Calculated properties

## bare W(110), surface W atom (bonded to 10 W, and to N of the adsorbate; 0.1 Å above the adsorbate-free surface's top heavy atom; one of 2 alike) beside intact adsorbed imidazole, coverage 0.88 per nm²
r2SCAN+rVV10 results
shortest W-W bond distance: 2.67 Å
maximum bond distance r_max(W–W): 3.19 Å
W(surface)-N(adsorbate) bond distance: 2.14 Å